First-principles data

Bi1 Cu1 (11-20) (P63/mmc, no. 194), 8.8 Å film; DFT-r2SCAN; N(E) within ~0.2 eV of E_F 0.273 states/eV per atom
In1 Sb2 Sc1 Te6, neutral vacant Te site (site 6 of 6) in a sheet, 20-atom cell; DFT-PBEsol (remark: doubtful); E_vac − E_F 4.71 eV
Nb2VSi6 (C222), (001) surface, 6.5 Å film; DFT-r2SCAN (remark: doubtful: it includes the strain energy of another functional's geometry); surface energy σ 2.27 J/m²
Al2 Cu1 (P-3m1, no. 164), neutral antisite Al on the Cu sublattice, 27-atom cell, Al-rich; PET-OMat-S (machine-learned potential); E_f 0.24 eV